Simulation summary

a-SiO$_2$ with OH coverage of 4.1 nm⁻², F atom (in BF2; bonded to B; one of 2 alike) of reacted BF3 (split into BF2 (on O) and F (on Si)), coverage 0.69 × 10¹⁴ cm⁻² / r2SCAN ΔSCF on r2SCAN+rVV10 geometries (remark: its lab check passed, but had no case like this; one small patch, and a learned potential made the glass; the surface is metastable, as it has a lower form; other products may be lower) / F 1s core ionization energy (relative to the vacuum level of the surface with no adsorbate, calibrated using one experimental peak) 693.15 eV
pristine NiAl (110) facet, F atom (bonded to Si; one of 2 alike) of intact adsorbed SiF4, coverage 1.08 × 10¹⁴ cm⁻² / r2SCAN ΔSCF on r2SCAN+rVV10 geometries (remark: its lab check passed, but had no case like this; partly dissociated, with a bond stretched by over 18%) / F 1s core-level binding energy (CLBE, Fermi-level reference, aligned to one measured peak) 685.74 eV